Within HSE, an O vacancy near the SiO2/4H-SiC interface on the polar basal-plane faces (depth 5.0 Å in a-SiO2 from interface 1, on Si-face 4H-SiC (0001)) (remark: one site in one model; one charge is only metastable; this method missed its lab check) is found to have a (+2/0) charge transition level above the VBM of 4H-SiC of -0.02 eV and a (+1/0) charge transition level above the VBM of 4H-SiC of -0.62 eV.